compound  symmetry  case  functional  remark  result
clean (2 × 1) Si(001) surface  -  band of the rock of GeH2 bonded to Ge (mixed with the wag of H bonded to Ge and Si; rock of GeH2 bonded to two Ge; one mode per cell) at the reacting site after the step Ge2H6(g) → Ge2H5* + H* (at the two atoms of one dimer (bare Ge and bare Ge)), 2.4 nm² cell  GGA-PBEsol  not checked against measurements; the product may have lower forms  infrared intensity (per cell, field normal to the surface) 0.4 km/mol
bixbyite In₂O₃  Ia3̄  In vacancy paired with Mg replacing In, on the In site with 6 O neighbours at a mean 2.18 Å and the In site with 6 O neighbours at a mean 2.19 Å, net spin 3 μB at charge +1 and 2 μB at charge 0  HISS  the same atoms are lower as another defect; the host also self-traps holes; such values missed their lab check  vertical emission energy if radiative (hole capture at charge 0) 0.07 eV; vertical photoionization energy (hole release from charge +1) 2.49 eV
surface reaction TaI₂_ad → TaI_ad + I_ad on Al-terminated Al₃Ta(110) in the presence of 9.3 coadsorbed C per nm²  -  1.4 nm² cell  optB88-vdW//rev-vdW-DF2  the same calculation in rev-vdW-DF2 missed its lab check on clean surfaces' barriers; the layer has a lower arrangement that the search missed; the surface itself rearranges; counts from the reactant's rearranged layer; the top may be too high, as its layer is in a higher form than the reactant's; the search may have missed a lower arrangement of the layer; may include a further rebuilding of the surface  energy of the transition state less that on the clean surface, both relative to the gas -1.80 eV
CoH(PF₃)₂ on the Co/Si-terminated (110) surface of CoSi₂  -  -  rev-vdW-DF2  -  shortest bond from adsorbate Co to surface Si 2.23 Å; shortest bond from adsorbate Co to surface Co 2.49 Å; shortest bond from adsorbate H to surface Co 1.75 Å; Co-P bond length within the adsorbate 2.07 Å; F-P bond length within the adsorbate 1.58 Å; Co-H bond length within the adsorbate 1.59 Å
α-cristobalite SiO₂(101) with a single-silanol surface concentration of 4.9 × 10¹⁴ cm⁻²  -  reaction O-WF5* + tBuOH → O-WF4(OtBu)* + HF (co-reactant's ligand exchange; following O-H* + WF6 → O-WF5* + HF; the grafted W is bonded to one O of the surface), 1.63 nm² cell  RPBE//r2SCAN+rVV10  r2SCAN+rVV10 missed its lab check on barriers; a higher saddle may lie on the way  activation barrier (from the adsorbed state) 1.56 eV; transition-state energy (relative to the separated reactants) 1.33 eV; reverse barrier (from the adsorbed products) 0.98 eV
outward diffusion of O at the Rh(111) surface  -  the most weakly bound atom of an adsorbed layer of 14.2 O atoms/nm² (8 per cell), with the others left on the surface, from its most stable site 2.15 to 4.3 Å deep to that up to 2.15 Å deep  r2SCAN+rVV10 + harmonic transition-state theory on rescaled rev-vdW-DF2 geometries and vibrations  not checked against measurements; the slab may have a lower magnetic state  log10 of the rate constant in s⁻¹ (200 °C) -1.2; log10 of the rate constant in s⁻¹ (300 °C) 1.3; log10 of the rate constant in s⁻¹ (400 °C) 3.1
gaseous SiMe3(CH2Ph)  -  name: (benzyl)trimethylsilane  binary-encounter-Bethe (BEB) theory on Hartree-Fock orbitals with an ωB97M-V threshold  this method missed its lab check  peak total electron-impact ionization cross section 26.9 Å²
reaction HfCp2N* → HfCpN* + (Cp)* on Hf/N-terminated HfN(100)  -  -  harmonic transition-state theory on optB88-vdW//rev-vdW-DF2  the same calculation in rev-vdW-DF2 missed its lab check on barriers; an adsorbate's ring lies on the surface, and has nearly left its metal  log10 of the forward rate constant in s⁻¹ (200 °C) 9.3; log10 of the forward rate constant in s⁻¹ (300 °C) 10.0; log10 of the forward rate constant in s⁻¹ (400 °C) 10.5
CaF₂  Fm3̄m  Ga replacing Ca  HSE  a charge may not be stable; this method missed its lab check  lowest stable charge -4 e
ScF₃(100) surface at a six-coordinate site  -  reaction Sc(HCOO)* + 2 F* → Sc vacancy + ScF2(HCOO)(g) at a top Sc atom (originally bonded to 6 F), 1.62 nm² cell  RPBE//r2SCAN+rVV10  not checked against measurements; includes a rearrangement of the surface; the vacancy's form may be peculiar to r2SCAN+rVV10  desorption energy of the etch product 4.24 eV
loss of one H atom from adsorbed SiHC(CH₃)(NCH₃)₂ to the Co(0001) surface, leaving SiC(CH₃)(NCH₃)₂* and H*  -  -  RPBE//rev-vdW-DF2  -  activation barrier from the adsorbed reactant 0.09 eV
one Br atom on free-standing graphene with a divacancy rebuilt as three pentagons and three heptagons  -  at the transition state for passing through  r2SCAN+rVV10  bonds of the sheet break open  distance from the sheet's mid-plane 0.08 Å; Bader charge of Br 0.56 e; magnetic moment in the PAW sphere of Br 0.02 μB; shortest distance from the guest Br to the sheet's C 1.91 Å; largest displacement of an atom of the sheet 1.09 Å; net spin moment 1 μB
an O vacancy near the interface of amorphous HfO2 on monolayer WSe2  -  5.2 Å into the amorphous HfO2 from interface 1, at a site bonded to 4 Hf, Fermi level at the VBM of monolayer WSe2, against O2 molecules  r2SCAN+rVV10  one site in one model; a nearby site is lower; a lower state of another sort isn't counted; a lower structure may be missing; not checked against measurements  formation energy (charge +2) 4.54 eV
a-Ga-Zn-O (cation ratio Ga:Zn = 1:2)  -  Zn atom (bonded to 4 O; to 5 O without the defect; 2.73 Å from the defect) at an O vacancy (charge +2; the missing O was bonded to 4 Zn; nearest metals Zn at 2.4 Å, Zn at 2.5 Å, Zn at 2.7 Å, Zn at 2.8 Å and Zn at 3.2 Å)  r²SCAN  not checked against measurements; a learned potential made the glass; without the cell's charged background, about 0.2 eV higher per unit of positive charge; with the core hole its sign may differ  initial-state Zn 1s binding-energy shift (relative to its element's mean in the defect-free film) -0.15 eV; initial-state Zn 1s binding-energy shift (relative to the same atom without the defect) 0.09 eV
La-doped HfO₂/SiO₂ gate stack on Si(001)  -  Si atom (bonded to 1 H at 1.49 Å and 3 O at 1.62 to 1.64 Å; bonded to the added H; 1.5 Å into the amorphous HfO2 from the SiO2/HfO2 interface nearest the channel's upper face) at an O vacancy with added H (charge +1; at the SiO2/HfO2 interface nearest the channel's upper face) in a stack  HSE  one small model of the interface; includes a wider rearrangement of the stack; atoms move off their sites  intrinsic-atomic-orbital (IAO) charge of Si (ground state) 1.44 e
TaSi₂  P6₂22  freestanding (0001) thin film (t = 1.31 nm), 6 atomic layers  RPBE on rescaled r2SCAN geometries  this method missed its lab check on elements' work functions  work function 4.11 eV
the aqueous cleavage of the Y-O bond of YCl2(H2O)-OY(OH)2(H2O) (a cluster model of Y2O3) by HF2⁻  -  3 further explicit waters, etchant at 1 mol/L, a path on which the metal first binds the new group  r2SCAN-D4/SMD//B3LYP-D4  this method missed its lab check; includes the metal's uptake of water; the metal may hold too few waters; forms with a further bridge, which can be much lower, were left out  Gibbs energy of the second transition state relative to the separated reactants (Y-F forms, 25 °C) -122.4 kJ/mol
rocksalt MgO/ZnO (111) superlattice  -  2 and 2 cation planes in turn, stress-free, space group R-3m  GGA-PBEsol  not checked against measurements  lowest zone-center optical phonon (32-atom cell, no LO-TO splitting) 110 cm-1; highest zone-center optical phonon (32-atom cell, no LO-TO splitting) 614 cm-1
α-Ga2O3  R-3c  W on Ga's site, charge +3, no free-carrier scattering, 1e20 defects/cm³  r2SCAN + T-matrix and Boltzmann transport  this method missed its lab check on dopants that give free carriers; the defect's scattering is probably a little low  mean phonon-defect scattering rate (1.5 THz) 6.0 ns⁻¹; mean phonon-defect scattering rate (2 THz) 35 ns⁻¹; mean phonon-defect scattering rate (3 THz) 220 ns⁻¹; mean phonon-defect scattering rate (4 THz) 130 ns⁻¹; mean phonon-defect scattering rate (6 THz) 150 ns⁻¹; mean phonon-defect scattering rate (8 THz) 150 ns⁻¹
acid dissociation [Mg(C₄H₄O₆)(H₂O)₅] ⇌ [Mg(C₄H₃O₆)(H₂O)₄]⁻ + H₂O + H⁺ in aqueous solution  -  ligand, in any protonation state: L-tartrate  ωB97M-V/SMD//B3LYP-D4 with 12 explicit outer waters  this method missed its lab check; the method's mean absolute error on like measurements is 1.6 log units  pKa at 25 °C 10.1; standard Gibbs energy of reaction at 25 °C 57.5 kJ/mol
In on Ta's site in amorphous Ru37Ta37N26  -  mean over sites  RPBE on r2SCAN geometries  not checked against measurements; a learned potential made the glass; only 2 sites gave a value; sites were chosen for an easy hop of the host's atom  barrier to hop into a neighbouring Ta vacancy 0.44 eV
single Ca atom on S-deficient freestanding monolayer 1T-PtS₂, one S atom removed from the top surface  -  -  RPBE on r2SCAN+rVV10 geometries  not checked against measurements; assumes that the spin changes freely  barrier to pass through the sheet from where it lands (from above) 2.29 eV; barrier to pass through the sheet from where it lands (from below) 2.50 eV
HfSiO4  I41/amd  La on Hf's site next to a vacancy of O, charge -2, spin 1/2, about Cs symmetry, nucleus: O with 1 Si at 1.70 Å and 2 Hf at 2.09 to 2.28 Å, 2.28 Å from the atom with the most spin  HSE  -  isotropic ¹⁷O hyperfine coupling a 14.4 MHz; axial ¹⁷O hyperfine coupling b (A∥ = a + 2b) 0.80 MHz; quadrupole coupling eQVzz/h of ¹⁷O -2.46 MHz; field-gradient asymmetry η 0.68; net spin on the atom (in its Voronoi cell) 0.006 electrons; net s spin on the atom (in its PAW sphere) -0.002 electrons
aqueous conversion of [Ce(NO3)(H2O)8]³⁺ (capped square antiprismatic, singlet, ligand bound by 1 O) to [Ce(NO3)(H2O)7]³⁺ (capped square antiprismatic, singlet, ligand bound by 2 O)  -  balanced by liquid water; ligand, in any protonation state: nitrate  ωB97M-V/SMD//B3LYP-D4 with 12 explicit outer waters and a learned potential's vibrations  not checked against measurements; unsure by about 10 kJ/mol  standard Gibbs energy change at 25 °C 2.0 kJ/mol
amorphous In-Ga-Zn-O (In:Ga:Zn = 5:1:6)  -  In atom (bonded to 6 O; 2.52 Å from the defect) at interstitial H (charge -1; as a hydroxyl; nearest metals Zn at 2.2 Å, Zn at 2.4 Å, In at 2.5 Å, Zn at 2.7 Å and In at 2.7 Å)  r²SCAN  not checked against measurements; a learned potential made the glass; it may ionize in a larger cell; metals trap two of the electrons, and in HSE06 such forms are almost never as stable as charge +1; without the cell's charged background, about 0.2 eV higher per unit of positive charge; with the core hole its sign may differ  initial-state In 1s binding-energy shift (relative to its element's mean in the defect-free film) -0.33 eV; initial-state In 1s binding-energy shift (relative to the same atom without the defect) 0.25 eV
GaN  -  Rh replacing Ga, charge 0, spin 1, about C3v symmetry, nucleus: Ga with 4 N at 1.94 to 1.96 Å, 3.22 Å from the atom with the most spin, mean of 3 alike  PBEsol on HSE06 geometries  the isotropic part lacks core polarization  isotropic ⁶⁹Ga hyperfine coupling a 22.1 MHz; axial ⁶⁹Ga hyperfine coupling b (A∥ = a + 2b) 1.56 MHz
polar Pca2₁ ZrO₂ with cation-site fractions of 9.38% Y and 9.38% V  -  stress-free, one quasi-random Zr26Y3V3O64 cell  HSE06 on r2SCAN+rVV10 geometries  not checked against measurements; the polar phase is strongly distorted  theoretical band gap (counting any defect levels) 3.53 eV
Ge(100) 2×1 with both atoms of every dimer bearing one H  -  etch step H(g) → H (on its neighbour Ge), with the surface's Ge-Ge parted (the first reaction of H• near the Ge-Ge back bond of (*Ge)2(*GeH)GeH), 1.28 nm² cell  rev-vdW-DF2//r2SCAN+rVV10  not checked against measurements  reaction energy (from the separated reactants to the product) -1.16 eV
Al(CH₃)₃ on Al/Ir-terminated IrAl(110) with 9.8 preadsorbed F atoms/nm²  -  1.02 nm² cell  rev-vdW-DF2  this method missed its lab check on clean surfaces; the surface itself rearranges; the layer rearranges into a higher form than its reference, and a lower one may exist; an adsorbed state may be short-lived; it may split as it lands; the layer has a lower arrangement that the search missed; the search may have missed a lower arrangement of the layer; may include a further rebuilding of the surface  adsorption energy (negative if bound) -2.56 eV
perovskite SrTiO3 with 4 Ba for Sr in 8 formula units  -  one quasi-random cell, (110) film clamped to the lattice of SrRuO3, space group Ama2, pseudocubic axes a ≤ b, single domain at 0 K and fixed strain  r2SCAN+rVV10 with PBEsol's Born charges and ε∞  this method missed its lab check; functionals give different space groups; for one orientation of the dopants; seems to include a switch that may be irreversible; the cell is polar, so this may be a frozen ferroelectric's response; omits the quantum motion that keeps real SrTiO3 non-polar  permittivity between fields of ±1 MV/cm (normal to the film) 349; polarization induced by 1 MV/cm (normal to the film, in the stiffer sense) 4.99 μC/cm²; energy density stored at 1 MV/cm (normal to the film, in the stiffer sense) 2.36 J/cm³
rock-salt ZrN  -  Nb replacing Zr  RPBE  not checked against measurements  isotropic principal value of the elastic dipole (positive if it expands the crystal) -4.1 eV
m-HfO₂  -  Zr replacing Hf paired with Nb replacing Hf, charge 0, spin 1/2, about C1 symmetry, nucleus: O with 1 Nb at 2.00 Å and 2 Hf at 2.07 to 2.13 Å, 2.0 Å from the atom with the most spin  HSE  -  isotropic ¹⁷O hyperfine coupling a 4.03 MHz; axial ¹⁷O hyperfine coupling b (A∥ = a + 2b) -3.78 MHz; net spin on the atom (in its Voronoi cell) 0.028 electrons; net s spin on the atom (in its PAW sphere) -0.001 electrons; net p spin on the atom (in its PAW sphere) 0.002 electrons